Calculated properties

tetragonal Na<sub>4</sub>InBr<sub>5</sub> (100) (space group I4/m), slab thickness = 14.4 Å / r²SCAN+rVV10 / ionization energy 4.08 eV